DFT results

According to PBEsol ΔSCF on r²SCAN+rVV10 geometries, a surface Ga atom (bonded to 5 O; 4.4 Å below the adsorbate-free surface's top heavy atom) beside the adsorbed product of the step O-AlMeCl* + H2O → O-AlCl(OH)* + CH4 (earlier: AlMe2Cl monomer binds at O-H and loses Me as CH4) on OH-terminated amorphous InGaZnO₄ (6.9 OH nm⁻²) (adsorbed at an areal density of 0.86/nm²) (remark: its lab check passed, but had no case like this; one small patch, and a learned potential made the glass; the surface is metastable, as it has a lower form; the product may have lower forms) has a core-level Ga 2p3/2 binding-energy shift (relative to the substrate's own line) of 0.26 eV.
At the RPBE level, Mg segregant at the coincidence interface between Mo(110) and β-Si₃N₄(0001) (one solute per 1.05 nm² of interface, lattice-matched at 15:2 surface cells with a 19.5° twist, mismatch strain of 3.6% and 1.5% taken up by Si₃N₄) (remark: not checked against measurements; an idealized interface, with no sites tried inside the Si3N4) shows a segregation energy from a substitutional site in bulk Mo (negative if bound) (most stable site) of -1.09 eV.
At the transition-state theory on r²SCAN+rVV10 level, the reaction O-H* + BCl3 → O-BCl2* + HCl on amorphous Si₂N₂O (1.7 NH₂/nm², 3.4 OH/nm², 3.4 NH/nm²) (1.18 nm² supercell, gas pressure 10 Pa) (remark: this method missed its lab check on sticking probabilities; a lower path may exist; a proton moves first, over the path's highest saddle; includes a surface proton's move; its edge-sharing tetrahedra may be unusually reactive; one patch of a glass that a learned potential made; the slab has a lower form) shows a Arrhenius activation energy of the reaction from the adsorbed state (250 °C) of 0.23 eV, a log10 of the prefactor of the reaction from the adsorbed state in s⁻¹ (250 °C) of 13.3 and a log10 of the rate constant of the reaction from the adsorbed state in s⁻¹ (250 °C) of 11.0.
At the r²SCAN+rVV10 level, the reaction Ge (adatom) + In (top layer) → Ge (top layer) + In (adatom) (an adatom's exchange into the top layer) on clean InN (10-10) (surface supercell of 1.61 nm²) shows a Bader charge of the reacting Ge atom at the transition state of 0.84 e and a Bader charge of the reacting In atom at the transition state of 0.75 e.
At the transition-state theory on rev-vdW-DF2//r²SCAN+rVV10 level, the reaction MoO2Br2 → MoO2Br* + Br* on amorphous Ta₂O₅ surface with an OH density of 4.7 nm⁻² (1.27 nm² supercell, gas pressure 10 Pa) (remark: this method missed its lab check on sticking probabilities; a higher saddle may lie on the way; includes a surface proton's move; one patch of a glass that a learned potential made; other bonds change too; the product can fall back, so it assumes a further step that takes 1 s; the saddle may be that of another motion; the slab has a lower form; with estimated vibrations) shows a log10 of the net rate per site in s⁻¹, ignoring competing reactions (150 °C) of 4.1, a log10 of the net rate per site in s⁻¹, ignoring competing reactions (250 °C) of 2.1, a log10 of the net rate per site in s⁻¹, ignoring competing reactions (350 °C) of -0.5 and a log10 of the net rate per site in s⁻¹, ignoring competing reactions (450 °C) of -2.4.
According to r²SCAN with HSE06 band edges, the point defect Liᵢ in rutile germanium dioxide (μi = μi(pure element) for every species) (remark: a lower state may be missing; not checked against measurements) has a formation energy with Fermi level in mid gap of -1.80 eV and a most stable charge with Fermi level in mid gap of 1 e.
At the r²SCAN level, O vacancy close to the Al₀.₂₅Ga₀.₇₅N(0001)/Al₂O₃ interface (0.8 Å into the amorphous Al2O3 from interface 1, the Ga face, (0001), of Al0.25Ga0.75N against Al2O3, total charge 0, reaction: the O vacancy + H2 → 2 H on its cations) (remark: one path at one site in one model; an end point may not be fully relaxed; the path dips below its end; the products have a lower arrangement; not checked against measurements) shows a reaction energy (final less initial state) of -0.30 eV.
According to rev-vdW-DF2, the reaction Si2H6* → 2 SiH3* on Si-terminated ZrSi2(021) (axes c < a < b) (remark: DFT didn't follow the whole path) has a Si-Si distance in the transition state (breaking bond) of 2.37 Å, a magnitude of the transition state's imaginary frequency (rigid slab) of 33 cm-1, a net Bader charge on the adsorbate in the transition state of -0.12 e and a zero-point correction to the forward barrier of -0.02 eV.